Calculated properties

[DFT-HSE06] In₄SeS₅ (space group Pmmn): theoretical minimum direct energy gap = 1.26 eV
[DFT-HSE06] Al₂SbP (space group P4̄m2): theoretical minimum direct energy gap = 1.25 eV, theoretical band-gap energy (incl. SOC) = 1.07 eV, ρ = 3.48 g/cm³, decomposition energy ΔEd (compound minus competing phases) = 77 meV per atom
[DFT-HSE06] Ce₂ZrO₆ (space group P3̄m1): theoretical minimum direct energy gap = 3.46 eV
[DFT-HSE06] half-Heusler titanium nickel stannide: theoretical minimum direct energy gap = 1.59 eV
[r2SCAN+rVV10] SrGaGeH (space group P3m1): theoretical minimum direct energy gap = 0.99 eV
[DFT-HSE06] Mo₂SeS₃ (space group P3m1): theoretical minimum direct energy gap = 1.73 eV
[DFT-HSE06] hexagonal perovskite Ba₅Ta₄O₁₅: theoretical minimum direct energy gap = 4.67 eV, ρ = 7.96 g/cm³, decomposition energy ΔEd (compound minus competing phases) = -17 meV per atom
[HSE06+D3] gamma-In2S3 (space group P-3m1): theoretical minimum direct energy gap = 1.96 eV, ρ = 4.98 g/cm³, decomposition energy ΔEd (compound minus competing phases) = 32 meV per atom; vs measured: density = 4.8 g/cm³ (γ, layered, stabilised with Sb); In2S3 (β, I41/amd): smallest direct gap = 2.03 eV (300 K, optical)